| formula | space group | system | functional | remark | result |
|---|---|---|---|---|---|
| Zr$_{5}$Pt$_{1.5}$Ir$_{1.5}$ | P6$_{3}$/mcm | configurationally random alloy | r²SCAN | - | cell volume per atom 20 Å³ per atom |
| Sr$_{2}$InIrO$_{6}$ double perovskite (010) | - | O termination above O | r²SCAN | - | direction-averaged surface stress (tensile positive) 0.1 N/m |
| Ca4Al6O13 | I-43m | Al on Ca's site, in the growth that favours it most | r2SCAN with HSE06 band edges | - | energy of defect formation with the Fermi level at the gap centre -0.28 eV |
| scandium indium zirconium selenide (Sc$_{3}$In$_{3}$ZrSe$_{8}$) | R$\bar{3}$m | substitutional Nb on the Zr site, at the defect's most favorable μ limit | r2SCAN+rVV10 with HSE06 band edges | further charges may be stable | energy of defect formation with the Fermi level at the gap centre 0.89 eV |
| Y3ONS2 | C2/m | Mn on Y's site, site 4i at 0.39 0 0.06, in the growth that favours it most | r2SCAN with HSE06 band edges | - | energy of defect formation with the Fermi level at the gap centre 2.26 eV |
| titanium molybdenum nitride (Ti$_{3}$MoN$_{4}$) | Pm$\bar{3}$m | (210) surface plane, Ti$_{2}$N$_{2}$ termination above TiMoN$_{2}$ | r²SCAN | - | work function 3.0 eV |
| La2RuRh3P4 | P-4m2 | (001) surface, ending in La over Rh and, on the other side, ending in P over RuRh | r²SCAN | - | mean surface energy γ 1.48 J/m²; mean tensile surface stress τ (in-plane average) 0.3 N/m |
| β-Mn$_{3}$Al$_{9}$Si (10$\bar{1}$1) | - | Mn termination above Si, Mn and 2 Al | r²SCAN | - | work function 4.1 eV |